Simulation summary

With r2SCAN on r2SCAN+rVV10 geometries, we obtain for an I atom (bonded to Hf, and to Ti of the surface; one of 4 alike) of intact adsorbed HfI4 on bare TiN (100) substrate (coverage 0.86 per nm²) an initial-state Bader charge of I (no core hole) of -0.59 e, a Bader charge of I with the core hole (hole charge included) of -0.04 e and a Bader electron gain ΔN of the adsorbate in response to core ionization (overestimates the transferred charge) of 0.69. Calculations on the gas-phase reaction SiH3(OEt) → SiH4 + MeCHO with transition-state theory on CCSD(T)//PBE0-D3(BJ) (remark: not checked against measurements) yield a log10 of the high-pressure-limit rate constant in s⁻¹ at 200 °C of -20.2, a log10 of the high-pressure-limit rate constant in s⁻¹ at 300 °C of -14.4 and a log10 of the high-pressure-limit rate constant in s⁻¹ at 400 °C of -10.2. With DFT (r2SCAN), we obtain for S at the Σ11 [1-10] symmetric tilt grain boundary with (113) boundary plane in fcc Cu (substituting for Cu, 4.72 solute atoms per nm²) a closest S-Cu approach of 2.37 Å, a q_Bader(S solute) of -0.73 e and a change in grain boundary normal expansion with respect to the clean boundary of 0.05 Å. With DFT (r2SCAN), we obtain for a Ga atom (neighbours O at 1.83, 1.93, 1.95 and 2.01 Å; H at 1.81 Å; nearest metal Zn at 2.89 Å; 1.81 Å from the defect) at an O vacancy holding two H (charge +2; as one H on metal and a hydroxyl; the missing O was bonded to 2 In and 1 Ga; nearest metals Ga at 1.9 Å, In at 2.1 Å, In at 2.2 Å, Ga at 3.2 Å and Ga at 3.2 Å) in non-crystalline In–Ga–Zn oxide with [In]:[Ga]:[Zn] = 1:3:2 (remark: such values missed their lab check; a learned potential made the glass) a ⁷¹Ga quadrupole coupling C_Q (eQV_zz/h) of 7.3 MHz and an EFG asymmetry parameter η of 0.69. With r2SCAN ΔSCF on r2SCAN+rVV10 geometries, we obtain for a surface Mo atom (bonded to H and 10 Mo, and to C and Ga of the adsorbate; 0.1 Å above the adsorbate-free surface's top heavy atom; one of 2 alike) beside intact adsorbed GaEt3 on clean Mo(110) surface (coverage 0.89 per nm²) (remark: its lab check passed, but had no case like this; at best metastable, as a reacted form is lower) a Mo 3d5/2 core-level binding energy (CLBE, Fermi-level reference, aligned to one measured peak) of 227.82 eV, a Mo 3d5/2 core-level shift with respect to the substrate line of -0.08 eV, an initial-state part of BE(Mo 3d5/2) − BE(substrate Mo 3d5/2) of 0.03 eV and a final-state contribution to the Mo 3d5/2 core-level shift relative to the substrate peak of -0.11 eV. With r2SCAN+rVV10, we obtain for initially clean NiAl(110) after adsorption of 1.1 I atoms per nm² (0.92 nm² cell) (remark: from a provisional projection) a baseline mean ICOHP per surviving Ni–Al back bond, prior to modification, surface Ni that goes on to bond 1 added I of -1.56 eV and a back-bond strength as mean ICOHP after modification, intact Ni–Al bonds of surface Ni bonded to 1 added I of -1.43 eV. Calculations on adsorbed CH3C(CH3)CH3 on Al-terminated RuAl(100) with RPBE//rev-vdW-DF2 (remark: the same calculation in rev-vdW-DF2 missed its lab check) yield a formation energy relative to CH4(g) and H2(g) of 3.08 eV. Calculations on an In atom (bonded to 6 O; 3.11 Å from the defect) at interstitial H (charge +1; as a hydroxyl; nearest metals In at 2.6 Å, In at 2.7 Å, Zn at 2.9 Å, In at 2.9 Å and In at 3.1 Å) in amorphous In-Ga-Zn oxide (In:Ga:Zn = 3:1:1) with DFT (r2SCAN) (remark: such values missed their lab check, which had only other elements; a learned potential made the glass) yield a ¹¹⁵In quadrupole coupling C_Q (eQV_zz/h) of 253 MHz and an EFG asymmetry parameter η of 0.49. Calculations on a Zn atom (bonded to 5 O at 1.91 to 2.35 Å) in amorphous In-Ga-Zn oxide (In:Ga:Zn = 2:1:2) (defect-free, quenched sample 2) with LAK on r2SCAN geometries (remark: such values missed their lab check; a learned potential made the glass) yield a ⁶⁷Zn NQCC (C_Q) of 16.6 MHz. Calculations on a C atom (in CH3AlCl; bonded to 3 H and Al) of reacted AlMe2Cl (split into CH3AlCl (on Rh) and CH3 (on Rh)) on clean Rh(111) surface (coverage 1.01 per nm²) with r2SCAN+rVV10 (remark: other products may be lower) yield a bond length d(C-H) of 1.09 Å, a bond length d(C-Al) of 1.95 Å and a z − z(top heavy atom of the adsorbate-free surface) of 3.8 Å. With rev-vdW-DF2//r2SCAN+rVV10, we obtain for tetrakis(dimethylamido)titanium adsorbed on a full inhibitor layer of aniline (bound by aniline → C6H6N* + ½ H2; 1.9 per nm²) on clean Ru(0001) surface (1.57 nm² cell) (remark: not checked against measurements) a non-dissociative adsorption energy (negative if bound) of -0.81 eV. Calculations on a free-standing (100) film of 3 cation layers cut from body-centred tetragonal (P42/mnm) AlN (indexed on a 5.3 × 5.3 × 3.1 Å cell, bare) with r2SCAN+rVV10 (remark: not checked against measurements) yield a cation layer 1 effective coordination number (layers numbered from the surface, mean of top and bottom) of 3.4 and a cation layer 2 effective coordination number (layers numbered from the surface, mean of top and bottom) of 3.9.